Calculated properties

According to PET-OMAD-S (machine-learned potential), Na₂CaSnCl₆ [R3] has a lowest q = 0 optical phonon frequency ν_opt (minus sign if imaginary) of 67.31 1/cm.

At the PET-OMat-S (machine-learned potential) level, CaYCuAl [F-43m] (on the lattice of CaYCuGa) shows a lowest q = 0 optical phonon frequency ν_opt (minus sign if imaginary) of 83.72 1/cm.

According to r²SCAN, Hf3O [R-3c] has a lowest q = 0 optical phonon frequency ν_opt (minus sign if imaginary) of 93.99 1/cm.

According to GGA-PBEsol, Sc₃Pd₂Cu [P4/mmm] has a lowest q = 0 optical phonon frequency ν_opt (minus sign if imaginary) of 84.05 1/cm.

At the HSE level, HfScZnGa [F-43m] shows a lowest q = 0 optical phonon frequency ν_opt (minus sign if imaginary) of 147.1 1/cm.

At the r²SCAN+D3(BJ) level, Ta₆Te₃S [Amm2] shows a lowest q = 0 optical phonon frequency ν_opt (minus sign if imaginary) of 48.55 1/cm.

According to MACE-MPA-0 (machine-learned potential), C49 hafnium digermanide (+2% [001] uniaxial strain) has a lowest q = 0 optical phonon frequency ν_opt (minus sign if imaginary) of 79.03 1/cm.

According to SevenNet-l3i5 (machine-learned potential), Cs3Ag2Br [P4/mmm] (on the lattice of Cs3Ag2I) has a lowest q = 0 optical phonon frequency ν_opt (minus sign if imaginary) of 10.82 1/cm.

At the r²SCAN level, Cs₂TlCl₅ [I4mm] shows a lowest q = 0 optical phonon frequency ν_opt (minus sign if imaginary) of 26.02 1/cm, an average ε∞ of 2.683 and a static refractive index n(0) averaged over directions of 1.638.

At the HSE level, AgGa₃As₂S₂ [P-4m2] shows a lowest q = 0 optical phonon frequency ν_opt (minus sign if imaginary) of 44.45 1/cm.

At the r²SCAN+D3(BJ) level, PSF₃ (thiophosphoryl trifluoride) [Pmn2₁] (under an applied pressure of 1.5 GPa) shows a lowest q = 0 optical phonon frequency ν_opt (minus sign if imaginary) of 60.70 1/cm.

According to MACE-MPA-0 (machine-learned potential), InAl₆Sb₃As₄ [C2/m] has a lowest q = 0 optical phonon frequency ν_opt (minus sign if imaginary) of 41.93 1/cm.

At the rVV10 level, Ti4S5Te3 [P3m1] (+1.2% uniaxial strain along [11-20]) shows a lowest q = 0 optical phonon frequency ν_opt (minus sign if imaginary) of 14.11 1/cm.

According to r²SCAN, AuGaSSe [I212121] has a lowest q = 0 optical phonon frequency ν_opt (minus sign if imaginary) of -28.56 1/cm.

According to r²SCAN, Y₂Si [R-3m] has a lowest q = 0 optical phonon frequency ν_opt (minus sign if imaginary) of 131.9 1/cm.

According to HSE, AuSi [Immm] has a lowest q = 0 optical phonon frequency ν_opt (minus sign if imaginary) of 45.02 1/cm.

According to GGA-PBEsol, Sr2GaAuN [P4/mmm] has a lowest q = 0 optical phonon frequency ν_opt (minus sign if imaginary) of -28.24 1/cm.

According to PET-OMAD-S (machine-learned potential), Pb3ZnSTe3 [R3m] (on the lattice of Hg3ZnSTe3) has a lowest q = 0 optical phonon frequency ν_opt (minus sign if imaginary) of -45.87 1/cm.

According to r²SCAN, PdPtAgGa [I4/mmm] (ε_biax = -2% in the (001) plane) has a lowest q = 0 optical phonon frequency ν_opt (minus sign if imaginary) of 77.41 1/cm.

At the GGA-PBEsol level, MgCa3O4 [Pmmm] shows a lowest q = 0 optical phonon frequency ν_opt (minus sign if imaginary) of -79.28 1/cm.

At the GGA-PBEsol level, InVO4 [Cmcm] (-1.6% uniaxial strain along [100]) shows a lowest q = 0 optical phonon frequency ν_opt (minus sign if imaginary) of 102.0 1/cm, an average ε∞ of 4.153 and a static refractive index n(0) averaged over directions of 2.038.

At the r²SCAN level, ZnAl₂SnN₄ [I-42m] shows a lowest q = 0 optical phonon frequency ν_opt (minus sign if imaginary) of 172.4 1/cm, an average ε∞ of 5.328, a static refractive index n(0) averaged over directions of 2.308 and a double refraction (ne − no) of 0.007.

According to GGA-PBEsol, stannite Cu2HgGeTe4 [I-42m] has a lowest q = 0 optical phonon frequency ν_opt (minus sign if imaginary) of 35.95 1/cm.

According to PET-OMAD-S (machine-learned potential), Rb₃NaI₈ [Cm] has a lowest q = 0 optical phonon frequency ν_opt (minus sign if imaginary) of 18.05 1/cm.

At the r²SCAN level, VPt [P2₁/m] (same cell size and shape as VNi) shows a lowest q = 0 optical phonon frequency ν_opt (minus sign if imaginary) of 121.0 1/cm.

According to r²SCAN, NbFe₄Pd [F-43m] has a lowest q = 0 optical phonon frequency ν_opt (minus sign if imaginary) of 142.1 1/cm.

At the r²SCAN level, Ta₂NbWRu₂ [Cmmm] (under an applied pressure of 10 GPa) shows a lowest q = 0 optical phonon frequency ν_opt (minus sign if imaginary) of 108.0 1/cm.

At the HSEsol level, HfIr [P4/mmm] shows a lowest q = 0 optical phonon frequency ν_opt (minus sign if imaginary) of 130.6 1/cm.

At the r²SCAN level, YCuSn [P6₃mc] (same cell size and shape as YAuSn) shows a lowest q = 0 optical phonon frequency ν_opt (minus sign if imaginary) of 84.09 1/cm.

According to MACE-MPA-0 (machine-learned potential), InGa2AsSb2 [P3m1] has a lowest q = 0 optical phonon frequency ν_opt (minus sign if imaginary) of 37.64 1/cm.

At the HSE level, Hf₃TiO₈ [I-42m] shows a lowest q = 0 optical phonon frequency ν_opt (minus sign if imaginary) of 60.02 1/cm.

According to r²SCAN, Cu₄SiGeSe₆ [Cm] has a lowest q = 0 optical phonon frequency ν_opt (minus sign if imaginary) of 51.92 1/cm.